1. Ta2Re3W2 in Cm: HISS+SOC (remark: doubtful: it includes the strain energy of another functional's geometry) energy of mixing from Ta2W5 and Ta2Re5 in the C2/m structure -89.93 meV/atom